Calculated properties

At the DFT-r2SCAN level, ErZnIn (P63/mmc) (remark: 4f moments left out) shows a net spin moment of 0.00 μB per atom. According to DFT-PBEsol, AcPt2In4 (#62) has a net spin moment of 0.00 μB per atom.